Q: What does mBEEF give for PbCdBa (P63/mmc)?
A: The average volume per atom is 36.2 Å^3/atom.